DFT results

Formula  Symmetry  System  Theory  Remark  Result
monoclinic hafnium oxide  P2₁/c  Co_Hf center, charge +1, spin 1, about C1 symmetry, nucleus: O with 1 Co at 1.97 Å and 2 Hf at 2.36 to 2.37 Å, 1.97 Å from the atom with the most spin  PBEsol on HSE06 geometries  a lower, rearranged state exists; the ground state is unsure; another electronic state than HSE06's  isotropic ¹⁷O hyperfine coupling a -12.0 MHz; axial ¹⁷O hyperfine coupling b (A∥ = a + 2b) -32.2 MHz; quadrupole coupling eQVzz/h of ¹⁷O -2.78 MHz; net spin on the atom (in its Voronoi cell) 0.513 electrons
CO2 adsorbed on amorphous SiO2 with 4.1 Si-CH3 per nm²  -  coverage 0.69 per nm², intact  r²SCAN+rVV10  one small patch, and a learned potential made the glass; at best metastable, as a reacted form is lower in r2SCAN+rVV10  net Bader charge on the adsorbate -0.01 e; vacuum level shift on adsorption 0.03 eV
pair of neutral Cl and Hf atoms in vacuum  -  lowest electronic state found, relative to the separated-atom limit  scalar-relativistic ωB97M-V  not checked against measurements  interaction energy (0.3 Å apart) 7160.8 eV; interaction energy (0.35 Å apart) 4780.6 eV; interaction energy (0.4 Å apart) 3310.1 eV; interaction energy (0.45 Å apart) 2333.7 eV; interaction energy (0.5 Å apart) 1668.5 eV; interaction energy (0.6 Å apart) 907.7 eV
Nb(N(CH₃)₂)3 on Si-terminated NbSi₂(101̄2)  -  -  rev-vdW-DF2  this method missed its lab check  formation energy (against Nb(s), CH4(g), NH3(g) and H2(g)) 2.42 eV
a-InGaZnO (In:Ga:Zn = 2:1:2)  -  O atom (bonded to 2 In and 2 Zn; 2.80 Å from the defect) (the higher in shift of 2 such) at an O vacancy (charge +2; the missing O was bonded to 1 Ga and 3 Zn; nearest metals Ga at 1.8 Å, Zn at 2.0 Å, Zn at 2.2 Å, Zn at 2.7 Å and In at 3.6 Å)  r2SCAN  not checked against measurements; a learned potential made the glass; without the cell's charged background, about 0.2 eV higher per unit of positive charge; with the core hole its sign may differ  initial-state O 1s binding-energy shift (relative to its element's mean in the defect-free film) 0.34 eV; initial-state O 1s binding-energy shift (relative to the same atom without the defect) 0.41 eV
Bi adatom on free-standing monolayer 2H-MoS₂  -  -  dielectric-dependent range-separated hybrid r²SCAN  -  most stable charge with Fermi level in mid gap 0.00 e; highest stable charge 1 e; lowest stable charge 0.00 e
gaseous RhCp(thf)⁻  -  quartet, in loosely held pieces, anion of: (cyclopentadienyl)(tetrahydrofuran)rhodium  B2GP-PLYP-D3(BJ)//ωB97X-D3(BJ)  a ground state's spin is unsure  electronic energy of the doublet relative to the quartet 0.46 eV
zinc-blende GeSi  F-43m  Mn on Si's site, ordered model, neutral, 3 unpaired electrons, 1e20 defects/cm³  HSE06 (partly with r²SCAN force constants) + T-matrix and Boltzmann transport  the same calculation in r2SCAN missed its lab check; leaves out scattering by the defect's spin or reorientation; rough, as its electronic state depends on the k-points; the real, disordered material conducts heat much less well  lattice thermal conductivity at 300 K (with only the defect's mass change) 113 W/(m K); lattice thermal conductivity at 300 K (with only the defect's force-constant change) 31.3 W/(m K)
the gas-phase dissociative ionization e⁻ + ZnF(NH2) → Zn(NH2)⁺ + F + 2 e⁻  -  -  ωB97M-V//ωB97X-D3(BJ)  not checked against measurements  thermochemical threshold energy at 0 K 13.37 eV
[Si(C₂O₄)(OH)₄]²⁻ in aqueous solution  -  octahedral, singlet, ligand bound by 2 carboxyl O; ligand, in any protonation state: oxalate  ωB97M-V/SMD//B3LYP-D4 with no outer waters  -  lowest Wiberg bond order from Si to the ligand's carboxyl O 0.36; highest Wiberg bond order from Si to the ligand's carboxyl O 0.37; Wiberg bond order from Si to hydroxide 0.59
the reaction SiH3Cl* → SiH2Cl* + H* on Mo(111)  -  -  optB88-vdW//rev-vdW-DF2  the same calculation in rev-vdW-DF2 missed its lab check; it probably has a faster way to split  activation barrier from the adsorbed reactant 0.02 eV; energy of the transition state relative to the gas-phase reactant -1.83 eV
Si(100)-(2×1), with one OH and one H on each dimer, and every OH on the same side of the row  -  reaction O-H* + HfCl4 → O-HfCl3* + HCl, 1.18 nm² cell  r²SCAN+rVV10  -  length of the new Hf-O bond in the product 1.92 Å
melt-quenched amorphous InGaZnO₄ (quench rate 3 K/ps)  -  O atom (bonded to 3 In and 1 Ga; 3.87 Å from the defect) at an O vacancy (charge +2; the missing O was bonded to 2 In, 1 Ga and 1 Zn; nearest metals Zn at 2.0 Å, In at 2.4 Å, Ga at 2.6 Å, In at 2.8 Å and Zn at 3.2 Å)  HSE06 on r²SCAN geometries  such values missed their lab check; a learned potential made the glass  quadrupole coupling C_Q of ¹⁷O -2.90 MHz
gas-phase reaction SiMe2(NMe2)2 → SiMe2(NMe2) + NMe2  -  -  a collision-limit estimate on CCSD(T)//PBE0-D3(BJ)  not checked against measurements  log10 of an upper bound on the high-pressure rate constant in s⁻¹ (200 °C) -24.1; log10 of an upper bound on the high-pressure rate constant in s⁻¹ (300 °C) -16.3; log10 of an upper bound on the high-pressure rate constant in s⁻¹ (400 °C) -10.9
elementary step Ru(OH)* → RuO* + H* on the Ru/Si-terminated (110) surface of RuSi in the CsCl structure type  -  -  r²SCAN+rVV10//rev-vdW-DF2  the same calculation in rev-vdW-DF2 missed its lab check  activation barrier from the adsorbed reactant 1.59 eV
amorphous In-Ga oxide (In:Ga = 1:2)  -  In atom (bonded to 5 O; 2.86 Å from the defect) at interstitial H (charge +1; as a hydroxyl; nearest metals Ga at 2.5 Å, In at 2.6 Å, In at 2.6 Å, In at 2.9 Å and In at 2.9 Å)  r2SCAN  not checked against measurements; a learned potential made the glass; includes a lasting rearrangement of the glass; without the cell's charged background, about 0.2 eV higher per unit of positive charge; with the core hole its sign may differ  initial-state In 1s binding-energy shift (relative to its element's mean in the defect-free film) 0.11 eV; initial-state In 1s binding-energy shift (relative to the same atom without the defect) 0.12 eV
wurtzite GaN with 12.5% Ca on the cation sublattice compensated by V_N on 4.17% of N sites  -  fully relaxed Ga₄₂Ca₆N₄₆ supercell, one special quasi-random structure  HSE06  the same calculation in r2SCAN+rVV10 missed its lab check  optical permittivity perpendicular to c 5.42; optical permittivity along c 5.53
a Si dangling bond (backed by three Si) near the interface of SiO2 on Si0.75Ge0.25(001) strained to Si  -  0.8 Å into the Si0.75Ge0.25 from interface 2, total charge 0, reaction: Si-H + H′2 → Si-H′ + HH′  r2SCAN  one path at one site in one model; the same calculation in HSE06 missed its lab check  forward barrier 2.45 eV; reverse barrier 2.45 eV; reaction energy (final less initial state) 0.00 eV
amorphous Si2N2O with 1.7 NH2, 3.4 OH and 3.4 NH per nm²  -  (cyclopentadienyl)tris(dimethylamido)hafnium adsorbed, 1.18 nm² cell  transition-state theory on ωB97M-V//r²SCAN+rVV10  not checked against measurements; one patch of a glass that a learned potential made; the slab has a lower form  Arrhenius activation energy of molecular desorption (250 °C) 0.93 eV; log10 of the rate constant of molecular desorption in s⁻¹ (150 °C) 8.3; log10 of the rate constant of molecular desorption in s⁻¹ (250 °C) 10.5; log10 of the rate constant of molecular desorption in s⁻¹ (350 °C) 11.9; log10 of the rate constant of molecular desorption in s⁻¹ (450 °C) 12.9
H_i defect in amorphous In-Zn oxide, cation ratio In:Zn = 1:5  -  structure 1, 150 atoms per cell  DD-PBE0  a learned potential made the glass; not checked against measurements  transition level below conduction band (+1/-1, between each charge's most stable site, counting only the hydride at -1) -0.69 eV; transition level below conduction band (+1/-1, between each charge's most stable site) -0.39 eV
NH₃ + Ge(OH)₂(GeH₃)₂ → GeH₄ + Ge(OH)₂(NH₂)(GeH₃) (in water)  -  1 M undissociated species in pure water, implicit solvent only  ωB97M-V/C-PCM//B3LYP-D4  checked against only a few measurements  Gibbs energy of reaction at 25 °C 4.6 kJ/mol
gas-phase reaction Ta(NtBu)(NEt2)3 → Ta(NtBu)(NHEt)(NEt2)2 + C2H4  -  -  PBE0-D3(BJ)  not checked against measurements  reaction enthalpy at 298 K 90.1 kJ/mol; reaction entropy at 298 K and 1 bar 183 J/(mol K)
the gas-phase dissociation InH(NH3) → In(NH3) + H  -  -  B2GP-PLYP-D3(BJ)//ωB97X-D3(BJ)  not checked against measurements  bond dissociation energy at 0 K 2.47 eV
gas-phase reaction WO2(OiPr)2 → WO2(OH)(OiPr) + propene  -  -  transition-state theory on ωB97M(2)//PBE0-D3(BJ)  not checked against measurements  log10 of the high-pressure rate constant in s⁻¹ (200 °C) -9.7; log10 of the high-pressure rate constant in s⁻¹ (300 °C) -5.5; log10 of the high-pressure rate constant in s⁻¹ (400 °C) -2.6
In-Ga-O in the amorphous phase (In:Ga at. ratio 1:1)  -  O atom (bonded to 3 In and 1 Ga at 1.87 to 2.30 Å), melt-quench model no. 1, without defects  r2SCAN  such values missed their lab check; a learned potential made the glass  quadrupole coupling C_Q of ¹⁷O -1.78 MHz; field-gradient asymmetry η 0.87
an O vacancy near the interface of amorphous HfO2 on amorphous In3GaZn2O8  -  2.9 Å into the amorphous In3GaZn2O8 from interface 1, at a site bonded to 2 Ga + 2 In  HSE06  one site in one model; includes a wider rearrangement of the stack; not converged with the cell's size; a charge may be bound only by the small cell; a lower structure may be missing; this method missed its lab check  effective correlation energy U (charge +1) -0.55 eV
baddeleyite (zirconia)  -  Co_Zr center, spin state with total moment 5 μB for defect charge 0 and 4 μB for defect charge -1  HISS  such barriers missed their lab check, and real ones can be far lower  Marcus capture barrier (electron capture at charge 0) 1.78 eV
Sb substituting for Si at the (103)[010] symmetric tilt grain boundary in C11b WSi2  -  one solute atom per 1.00 nm²  RPBE  not checked against measurements  segregation energy from a substitutional site in bulk WSi2 (negative if bound) (most stable site) -0.53 eV
RuAl(110) (clean surface)  -  C atom (bonded to H and 2 C, and to Ru of the surface; one of 4 alike) of intact adsorbed HfCp(NMe2)3, adsorbed at a surface density of 1.00 × 10¹⁴ per cm²  RPBE ΔSCF on r²SCAN+rVV10 geometries  its lab check passed, but had no case like this; partly dissociated, with a bond stretched by over 18%; at best metastable, as a reacted form is lower  core-level C 1s binding energy (from the Fermi level, calibrated to one measured line) 283.89 eV
gas-phase diatomic AuCl dissociating to Au + Cl  -  -  CCSD(T)//ωB97X-D3(BJ)  not checked against measurements  bond dissociation energy at 0 K 2.88 eV
clean C54-TiSi₂(001)  -  surface Ti atom (bonded to 8 Si, and to S of the adsorbate; level with the adsorbate-free surface's top heavy atom) beside intact adsorbed BuSH, adsorbed at a surface density of 0.64 × 10¹⁴ per cm²  r²SCAN ΔSCF on r²SCAN+rVV10 geometries  its lab check passed, but had no case like this; the thin slab distorts; the surface is metastable, as it has a lower form  core-level Ti 2p3/2 binding-energy shift (relative to the substrate's own line) 0.51 eV; initial-state part of the Ti 2p3/2 shift (relative to the substrate's own line) 0.84 eV; final-state (screening) part of the Ti 2p3/2 shift (relative to the substrate's own line) -0.33 eV
the reaction SiBr3CH3* → SiBr2CH3* + Br* on Si-terminated tetragonal MoSi2(112)  -  -  RPBE//rev-vdW-DF2  -  energy of the transition state relative to the gas-phase reactant 1.07 eV